DFT results

Calculations on a Si atom (in CH3Cl2Si; bonded to C and 2 Cl, and to Si of the surface) of reacted SiMeCl3 (split into CH3Cl2Si (on Ni and Si) and Cl (on Si)) on bare NiSi(010), in the setting Pnma, whose b is the shortest axis (coverage 0.89 per nm²) with r2SCAN on r2SCAN+rVV10 geometries (remark: the thin slab distorts; the surface is metastable, as it has a lower form; other products may be lower) yield a Bader charge on Si in the ground state of 1.84 e, a Bader atomic charge q(Si) in the core-hole final state, hole charge counted of 1.08 e and an extra electrons in the adsorbate's Bader volumes with the core hole relative to the ground state (overestimate of charge transfer) of 0.86.